Simulation summary

rev-vdW-DF2 predicts that the reaction of cyclopentadienylzirconium trichloride (ZrCpCl3*) with Al(CH$_{3}$)$_{2}$Cl* to ZrCpCl2* + Al(CH$_{3}$)$_{2}$Cl$_{2}$* on Al-terminated D0_23 ZrAl$_{3}$(110) (remark: this method puts whole depositions too far uphill) has a reaction energy for separately adsorbed reactants and products of -0.11 eV. rev-vdW-DF2 gives the surface reaction H$_{2}$O$_{2}$* → OOH* + H* on the (111) face of rhodium at an initial methylcyclopentadienyl (MeCp) coverage of 1.9 nm⁻² (1.57 nm² cell) (remark: not checked against measurements; an adsorbed state may be short-lived) a reaction energy for separately adsorbed reactants and products of -0.35 eV. rev-vdW-DF2//r²SCAN+rVV10 gives the etch step H(g) → H (on the site's neighbour Ge), with the surface's Ge-Ge parted (the first reaction of H• near the Ge-Ge back bond of (*Ge)2GeF2; once the site has reacted with 1 F2) on Ge(111) with a single fluorine atom chemisorbed on each first-layer germanium atom (1.25 nm² cell) (remark: not checked against measurements; an adsorbed atom starts beneath the surface) an energy change on forming the product from the separated reactants of -1.48 eV. RPBE//rev-vdW-DF2 gives the reaction HCOOH* + O* → HCOO* + OH* on Ru(0001) precovered with 5.9 O per nm² (1.02 nm² cell) (remark: not checked against measurements) a reaction energy for separately adsorbed reactants and products of -0.19 eV. RPBE//r²SCAN+rVV10 predicts that the reaction CH3* + H* → CH4(g) (recombinative desorption) at facing atoms of two dimer rows (Ge-CH3 and Sn-H) on otherwise H-saturated Ge(001)(2×1) (2.56 nm² cell) (remark: not checked against measurements) has an energy change of reaction, final state = separated products of 0.52 eV, an energy change of reaction up to the adsorbed products of 0.63 eV and a ΔE$_{des}$ of the gaseous product of -0.11 eV. ωB97M-V//r²SCAN+rVV10 predicts that the ligand transfer F* + Hhfac → hfac* + HF, which hands hfac to the added Ga atom (originally bonded to 6 F) on GaF3(01-12) with one added GaF3 unit (2.01 nm² cell) (remark: not checked against measurements; a surface atom is also pulled from its site) has a reaction energy from the strongest-bound state located to the separated products of 1.35 eV. RPBE//rev-vdW-DF2 predicts that the reaction Al(CH3CH(CH2)CH3)2(iPr-amd)* → Al(CH3CH(CH2)CH3)(iPr-amd)* + CH3CH(CH2)CH3* on Al/Cu-terminated η2-CuAl(001) (axes b < c < a) (iPr-amd: N,N'-diisopropylacetamidinate) (remark: this method puts whole depositions too far uphill) has a reaction energy for separately adsorbed reactants and products of -1.18 eV. optB88-vdW//rev-vdW-DF2 predicts that NiCl$_{2}$* dissociation to NiCl* and Cl* on the Ni/Si-terminated NiSi(111) surface at a preadsorbed CH$_{3}$ coverage of 5.2 nm⁻² (1.16 nm² cell) (remark: this method puts whole depositions too far uphill; the layer rearranges into a higher form than its reference, and a lower one may exist; it may split as it lands) has a reaction energy for separately adsorbed reactants and products of -0.22 eV. rev-vdW-DF2 on r²SCAN+rVV10 geometries gives the reaction As-Se + HF → As-F + H-Se of one molecule with one As-Se bond in amorphous phase of As$_{2}$Se$_{3}$ (at one 2.4 Å bond picked as typical, with the attacked As bonded to 3 Se, and the leaving Se to 2 As at an angle of 100° to the bond) (remark: the same calculation in r2SCAN+rVV10 missed its lab check on reaction energies; a learned potential made the glass) an overall reaction energy from the free gas molecule and guest-free glass to the product (negative if downhill) of 0.43 eV. optB88-vdW//rev-vdW-DF2 gives the reaction Al(C2H5)2(Cp)* → Al(C2H5)(Cp)* + C2H5* on Al-terminated Ni2Al3(10-11) (remark: this method puts whole depositions too far uphill; an adsorbate's ring lies on the surface, and has nearly left its metal) a reaction energy for separately adsorbed reactants and products of -0.51 eV. r²SCAN on r²SCAN+rVV10 geometries gives the reaction Zn-O + HBr → Zn-Br + H-O of one molecule with one Zn-O bond in amorphous phase of InGaZnO$_{4}$ (lowest found in a search over such bonds) (remark: the same calculation in r2SCAN+rVV10 missed its lab check on reaction energies; a learned potential made the glass; the search is unsure in glasses with a metal; the attacked bond doesn't fully break) an overall reaction energy from the free gas molecule and guest-free glass to the product (negative if downhill) of -0.49 eV. optB88-vdW//rev-vdW-DF2 gives chlorine transfer to the surface (SiCl$_{4}$* → SiCl$_{3}$* + Cl*) on tetragonal WSi$_{2}$(112) with Si termination and an initial Cl adatom density of 4.8 nm⁻² (1.24 nm² cell) (remark: not checked against measurements; the surface itself rearranges; the layer rearranges into a higher form than its reference, and a lower one may exist) a reaction energy for separately adsorbed reactants and products of -0.26 eV. RPBE//rev-vdW-DF2 predicts that the reaction CH3OH* → CH3* + OH* on Mo(110) precovered with 1.7 C6H6 per nm² (1.75 nm² cell) (remark: not checked against measurements) has a reaction energy for separately adsorbed reactants and products of -1.44 eV. rev-vdW-DF2//r²SCAN+rVV10 predicts that the reaction O-W(NtBu)2(NMe2)* + OH → O-W(NtBu)2(OH)* + NMe2 (ligand's substitution by a radical; following O-H* + W(NtBu)2(NMe2)2 → O-W(NtBu)2(NMe2)* + HNMe2; the grafted W is bonded to one O of the surface) on α-cristobalite SiO$_{2}$(101) surface with a single-silanol density of 4.9 nm⁻² (1.63 nm² cell) (remark: not checked against measurements) has a net reaction energy including product desorption, from separated reactants to separated products of -1.10 eV, an E$_{rxn}$ at the most stable site found (separated products vs. separated reactants) of -1.17 eV, an energy of reaction from isolated reactants to adsorbed products, before any product desorbs of -1.76 eV and a ΔE$_{des}$ of the gaseous product of 0.67 eV. PBE0-D3(BJ) on r²SCAN+rVV10 geometries predicts that the reaction Si-O + NH3 → Si-NH2 + H-O of one molecule with one Si-O bond in amorphous CaMgSi2O6 (at one 1.7 Å bond picked for a low transition state, with the attacked Si bonded to 5 O, and the leaving O to 2 Si at an angle of 126° to the bond) (remark: the same calculation in r2SCAN+rVV10 missed its lab check on reaction energies; a learned potential made the glass; other bonds change too; the search is unsure in glasses with a metal) has an overall reaction energy from the free gas molecule and guest-free glass to the product (negative if downhill) of -0.13 eV. optB88-vdW//rev-vdW-DF2 gives CCHCHCHC* dissociation into CHCHC* + CHC* on ScSi(010) with a mixed Sc/Si termination (c < a < b) (remark: not checked against measurements) a reaction energy for separately adsorbed reactants and products of 0.50 eV. r²SCAN+rVV10 gives the etch step (*Ge)2(*GeCl)SiCl + Cl(g) → (*Ge)(*GeCl)SiCl2 + *Ge• (Cl• breaking the Si-Ge back bond, from the Si side) on Si$_{0.5}$Ge$_{0.5}$(100)-(2×1), with one Cl on each dimer atom (at a site where one Si atom starts bonded to Cl at 2.04, Ge at 2.38, Ge at 2.39, Ge at 2.46 Å, 1.22 nm² cell) (remark: not checked against measurements; a structure isn't fully relaxed; its electronic state is in doubt; one random arrangement of the alloy; without the halogen atom's spin-orbit coupling) an energy of the product relative to the separated reactants of -1.67 eV. HSE06-D3(BJ)//r²SCAN+rVV10 gives the etch step (*N)SiF3 + HCl(g) + H2O(g) → *NH + H2O(g) + SiClF3(g) (HCl breaking the last Si-N back bond, with H2O as the proton's relay; once the site has reacted with 2 HF; the site also has a dative bond) on β-Si3N4(0001) with 6.0 NH2 and 6.0 NH per nm² (1.50 nm² cell) (remark: not checked against measurements; other bonds change too; the by-product is still bonded; the reference surface relaxed to a lower form) an energy of reaction from the isolated reactants to the adsorbed products, without desorption of -1.29 eV and an energy change on desorption of both gaseous products of 1.31 eV. optB88-vdW//rev-vdW-DF2 gives the elementary step Si$_{3}$H$_{8}$* + F* → SiH$_{3}$SiH$_{2}$SiH$_{2}$* + HF* on hexagonal MoSi$_{2}$(10-11) with Si termination (remark: not checked against measurements; a bond is so stretched that an adsorbate may be little more than its pieces) a reaction energy for separately adsorbed reactants and products of 0.52 eV. optB88-vdW//rev-vdW-DF2 gives the reaction CH2CCHC* → CH2C* + CHC* on Ir(111) precovered with 3.9 N per nm² (1.03 nm² cell) (remark: not checked against measurements) a reaction energy for separately adsorbed reactants and products of 0.46 eV. r²SCAN+rVV10//rev-vdW-DF2 gives the reaction BH3* + F* → BH2* + HF* on Pt(111) (remark: not checked against measurements) a reaction energy for separately adsorbed reactants and products of -0.51 eV. optB88-vdW//rev-vdW-DF2 predicts that the reaction Mo(HBr)NBr2* → MoNBr2* + HBr* on Mo/N-terminated β-Mo2N(001) (remark: this method puts whole depositions too far uphill; a bond is so stretched that an adsorbate may be little more than its pieces) has a reaction energy for separately adsorbed reactants and products of -0.06 eV. r²SCAN+rVV10//rev-vdW-DF2 predicts that the reaction CH2CHCH2* → CH2CCH2* + H* on Ni-terminated δ-Ni2Si(100) (axes b < a < c) precovered with 1.9 Cl per nm² (1.05 nm² cell) (remark: not checked against measurements; the layer rearranges into a higher form than its reference, and a lower one may exist) has a reaction energy for separately adsorbed reactants and products of 0.99 eV. rev-vdW-DF2 predicts that the loss of one H atom from adsorbed CH$_{3}$C(CH$_{2}$)(CH$_{3}$)NH$_{2}$ to the Co(0001) surface, leaving CH$_{3}$C(CH)(CH$_{3}$)NH$_{2}$* and H* (remark: not checked against measurements) has a reaction energy for separately adsorbed reactants and products of -0.27 eV.